compound	system	theory	remark	result
α-cristobalite SiO2(101) surface with 4.9 single silanols/nm²	etch step (*O)3Zr(OH) + HCl(g) → (*O)3ZrCl + H2O(g) (HCl replacing OH; Zr in place of the reacting Si atom), 1.63 nm² cell	r2SCAN+rVV10	-	ZPE(separated products) − ZPE(separated reactants) 0.07 eV
vitreous InGaZnO4	reaction Ga-O + HF → Ga-F + H-O of one molecule with one Ga-O bond, at one 2 Å bond picked for a low transition state, with the attacked Ga bonded to 5 O, and the leaving O to 2 Ga and 2 In at angles of 93°, 100° and 121° to the bond	r2SCAN+rVV10	a learned potential made the glass; other bonds change too; the molecule splits at another bond first; the attacked bond doesn't fully break	ZPE correction to ΔE_rxn (relative to the separated gas molecule and glass) 0.11 eV
vitreous TiO2	reaction Ti-O + H2 → Ti-H + H-O of one molecule with one Ti-O bond, at one 1.83 Å bond picked for a low transition state, with the attacked Ti bonded to 6 O, and the leaving O to 2 Ti at an angle of 146° to the bond	r2SCAN+rVV10	a learned potential made the glass; other bonds change too; reducing the cations instead may be far more favourable; the attacked bond doesn't fully break	ZPE correction to ΔE_rxn (relative to the separated gas molecule and glass) 0.24 eV
Si(111) covered by 1 ML Cl (one per top Si atom)	etch step (*Si)2SiCl2 + F2(g) → (*Si)SiCl2F + *SiF (F2 breaking the Si-Si back bond; once the site has reacted with 1 Cl2), 1.15 nm² cell	r2SCAN+rVV10	an adsorbed atom starts beneath the surface; includes the strain of a crowded layer; other bonds change too	ΔZPE of reaction (separated reactants → product) 0.07 eV
W(110) with 5.3 Cl per nm² on its terrace	etch step *WO2 + *Cl → WO2Cl(g) (the W is an adatom, and takes Cl from the terrace), 1.13 nm² cell	r2SCAN+rVV10	the open-shell product is less sure	zero-point contribution to ΔE_rxn to the separated products -0.03 eV
otherwise H-saturated 4H-SiC(11-20)	reaction BH3(g) → BH2* + H* (dissociative adsorption; BH2 goes to the C atom and H to the Si atom) at two bonded surface atoms (bare Si and bare C), 1.07 nm² cell	r2SCAN+rVV10	-	ΔZPE of reaction (separated reactants → product) 0.15 eV
vitreous Zn2SiO4	reaction Si-O + HF → Si-F + H-O of one molecule with one Si-O bond, at one 1.61 Å bond picked as typical, with the attacked Si bonded to 4 O, and the leaving O to 1 Si and 2 Zn at angles of 130° and 139° to the bond	r2SCAN+rVV10	a learned potential made the glass; other bonds change too; the molecule splits at another bond first; the attacked bond doesn't fully break	ZPE correction to ΔE_rxn (relative to the separated gas molecule and glass) 0.05 eV
amorphous SiBCN (hydrogen content 8 at.%, cell composition Si28B24N54C8H10)	reaction B-C + HF → B-F + H-C of one molecule with one B-C bond, at one 1.57 Å bond picked as typical, with the attacked B bonded to 2 N and 1 C, and the leaving C to 2 B and 2 Si at angles of 108°, 113° and 114° to the bond	r2SCAN+rVV10	the glass is a bond-switching model; this glass's gap and easiest reactions may be those of defects; the molecule splits at another bond first	ZPE correction to ΔE_rxn (relative to the separated gas molecule and glass) 0.14 eV
Ir(111) with 1.0 Cl per nm² on its terrace	etch step *IrCl2 + *Cl → IrCl3(g) (the Ir is an adatom, and takes Cl from the terrace), 1.02 nm² cell	r2SCAN+rVV10	other bonds change too; the initial surface has a lower form; the open-shell product is less sure	zero-point contribution to ΔE_rxn to the separated products -0.02 eV
Mo(110) clean surface	reaction Cl* + SiH3* → SiH3Cl (ligand's removal by a reducing agent's fragment; following SiH3Cl → SiH3* + Cl*; the grafted Si is bonded to three Mo of the surface), 1.12 nm² cell	r2SCAN+rVV10	-	ZPE(separated products) − ZPE(initial state) 0.06 eV
vitreous Hf2Si2O5N2	reaction Si-N + H2O → Si-OH + H-N of one molecule with one Si-N bond, at one 1.7 Å bond picked as typical, with the attacked Si bonded to 2 O and 2 N, and the leaving N to 3 Si at angles of 122° and 123° to the bond	r2SCAN+rVV10	a learned potential made the glass; other bonds change too; the attacked bond doesn't fully break	ZPE correction to ΔE_rxn (relative to the separated gas molecule and glass) 0.12 eV
Ru(0001) clean surface	reaction SiH2* → SiH* + H* (further dissociation; following SiH4 → SiH3* + H* and then SiH3* → SiH2* + H*; the grafted Si is bonded to three Ru of the surface), 1.01 nm² cell	r2SCAN+rVV10	a ligand had already left the adsorbed group, unlike in the equation; the starting fragment isn't quite the equation's	zero-point energy correction to the reaction energy -0.03 eV
Si(001)-(2×1), bare except at the reaction site	reaction Cl* + H* → HCl(g) (recombinative desorption) at neighbouring atoms of two dimers in one row (Si-Cl and Ge-H), 2.36 nm² cell	r2SCAN+rVV10	the reference surface relaxed to a lower form	ZPE(separated products) − ZPE(initial state) -0.08 eV
amorphous Si3N4 surface bearing 4.3 fluorine atoms and 4.3 NH groups per square nanometer	etch step (*N)2SiF2 + CHF3(g) → (*N)SiF3 + *N(CHF2) (CHF3 breaking the Si-N back bond; once the site has reacted with 1 HF), at the Si that starts bonded to F at 1.58, F at 1.58, N at 1.72 and N at 1.74 Å, whose 1.72 Å bond breaks, 1.16 nm² cell	r2SCAN+rVV10	its edge-sharing tetrahedra may be unusually reactive; one patch of a glass that a learned potential made; one site of one small amorphous model; the surface is metastable, as it has a lower form	ΔZPE of reaction, from isolated reactants to product 0.05 eV
bare IrO2(110) surface	etch step HF(g) → F (on 1 Ir) + H (on 1 O) (HF splitting its H-F bond, starting over Ir and O), 1.20 nm² cell	r2SCAN+rVV10	-	ΔZPE of reaction (separated reactants → product) 0.15 eV
bare amorphous HfO2 surface	ligand transfer O* + SiF4 → O-SiF3* + F*, which hands F to a top Hf atom (originally bonded to 5 O), 1.19 nm² cell	r2SCAN+rVV10	one patch of a glass that a learned potential made	ΔZPE of reaction (separated reactants → product) 0.03 eV